{"compound": "otherwise H-saturated Si(001)(2×1)", "system": "reaction SiH3Cl(g) → SiH2Cl* + H* (dissociative adsorption) at neighbouring atoms of two dimers in one row (bare Si and bare Si), surface supercell of 2.36 nm²", "method": "r2SCAN+rVV10", "remark": "not checked against measurements", "adsorption energy before reaction, E(adsorbed) − E(separated) [eV]": -0.33, "product energy referenced to the separated reactants [eV]": -2.52}
{"compound": "As on Ga's site with added H near the interface of Al2O3 on As-terminated In0.5Ga0.5As(001)", "system": "depth 5.5 Å in the In0.5Ga0.5As, upper As-terminated (001) face against Al2O3, interface 1", "method": "HISS", "remark": "one site in one model; one charge is only metastable; the passivant doesn't stay bonded at the defect; the same calculation in HSE06 missed its lab check", "ε(+1/0) − E_VBM, In0.5Ga0.5As [eV]": 0.87}
{"compound": "CH3CHI adsorbed on the (0001) surface of Ru precovered with 1.9 chd per nm²", "system": "1.59 nm² cell, chd: 1,3-cyclohexadiene", "method": "rev-vdW-DF2", "remark": "an adsorbed state may be short-lived", "d_min(H–Ru), adsorbate H to surface Ru [Å]": 1.97, "d_min(I–Ru), adsorbate I to surface Ru [Å]": 2.77, "largest C-H bond length inside the adsorbate [Å]": 1.22, "d_C–C of the adsorbed species [Å]": 1.44, "C-I bond length of the adsorbed species [Å]": 2.17}
{"compound": "monoclinic HfO2", "space_group": "P21/c", "system": "Hg dopant on a Hf site (Hg_Hf), charge -1, spin 1/2, about C1 symmetry, nucleus: O with 3 Hf at 2.05 to 2.14 Å, 2.67 Å from the atom with the most spin", "method": "r2SCAN on HSE06 geometries", "remark": "in a test radical the isotropic part was over 25% off the all-electron value", "¹⁷O Fermi contact term [MHz]": -5.43, "axial component of the ¹⁷O hyperfine tensor, (A∥ − A_iso)/2 [MHz]": -5.29}